Task: estimate the PBEsol result for Rb$_{3}$CuI$_{2}$ (rubidium copper iodide) (space group Immm) (+1% biaxial strain in the (001) plane).
Answer: lowest ω$_{opt}$(Γ) (< 0 if imaginary) 34.12 1/cm

Task: estimate the TM result for Ta$_{4}$Al$_{3}$ intermetallic (space group P6/mmm).
Answer: computed E$_{gap}$ 0.00 eV